HSE predicts that S on Si's site next to interstitial Cl in diamond cubic Si in Fd-3m (charge 0, spin 1/2, about Cs symmetry, nucleus: S with 2 Si at 2.18 Å, part of the defect, 3.28 Å from the atom with the most spin) (remark: the sign means little, as η is near 1) has an e²Qq/h of ³³S of -21.4 MHz and a η_EFG of 0.97.